CaNi2Cu4 (space group I4/mmm), (101) surface, 7.6 Å film; vdW-DF-cx; calculated energy band gap: 0.00 eV
ordered Ga0.75Al0.25As0.75Sb0.25 (space group R3m); r²SCAN; calculated energy band gap: 0.29 eV
Nb3Ru (space group Cmcm), (001) face, 9.0 Å thick layer; r²SCAN; calculated energy band gap: 0.00 eV
Mg2Pd4Sn3, film, in (001) orientation,, ~9 Å slab cut parallel to {0001} of the hexagonal parent structure, with Si occupying the outermost Sn sites; HSE12s; calculated energy band gap: 0.00 eV